Ag4HF3 (Pm-3m); PET-MAD-S 1.6+D3(BJ) (machine-learned potential); enthalpy of formation: -0.7 eV/atom
HfWGaC (P-3m1); PET-OMAD-S (machine-learned potential); enthalpy of formation: -0.4 eV/atom
monoclinic Br2 Cl1 H1 Rb4 (P2/m, #10), -1% [001] uniaxial strain; PBEsol; elastic strain energy: 0.172 meV per atom; applied uniaxial stress (σ > 0 for tension): -0.153 GPa
tetragonal C2 Cu1 Na1 (P4/mmm, #123), +0.5% [100] uniaxial strain; r2SCAN; volume per atom: 17 A^3/atom
orthorhombic Ag1 Hf1 S4 Sc1 (Imma, #74); PET-OMAD-S (machine-learned potential); Hill shear modulus: 23.47 GPa; VRH-averaged elastic modulus E: 63.89 GPa; ν_VRH: 0.361; longitudinal sound velocity v_l (polycrystalline): 4.573 km/s; speed of sound (shear waves, polycrystal): 2.132 km/s; θ_D from the mean sound velocity: 258.6 K
cubic Ag1 Cu1 (Pm-3m, #221); r2SCAN; enthalpy of formation: 0.1 eV/atom
Mg4Al (I4/m); PBEsol; lowest ω_opt(Γ) (< 0 if imaginary): 152.6 cm^-1; ab-plane electron-phonon resistivity at room temperature: 5.835 μΩ cm; 300 K lattice-scattering resistivity along c: 5.561 μΩ cm; λ: 0.357; 300 K electron mean free path: 16.72 nm
trigonal Ge3 Si2 Sn1 (P3m1, #156), (0001) in-plane biaxial strain of -1%; HSE06 (remark: doubtful); computed lowest direct bandgap: 0.361 eV
tetragonal Cd2 Ge1 La1 Sn1 (I4mm, #107), cell parameters taken from LaAg2SnGe; PBEsol; ρλ along the c-axis: 8.556 10⁻¹⁶ Ω m²
tetragonal ordered Mg0.25Zn0.75Te (P-4m2, #115); HSE06; lowest ω_opt(Γ) (< 0 if imaginary): 44.10 cm^-1
tetragonal Au4 O3 (I4_1/amd, #141); PBEsol; computed band-gap energy: 0.0 eV
hexagonal Br1 Cl2 Na1 (P6_3/mmc, #194); mTASK; electron band mass: 1.00 m_e